Calculated properties

| compound | space group | system | theory | remark | formation energy E_f [eV] |
|---|---|---|---|---|---|
| ScSi2TaO8 | I-4m2 | neutral O vacancy (site 1 of 2), 36-atom cell, from the pure elements | vdW-DF-cx | doubtful: it includes the strain energy of another functional's geometry | 5.69 |